We ran r2SCAN meta-GGA on pyrite-type MgTe2 and found that its bulk modulus is 41 GPa.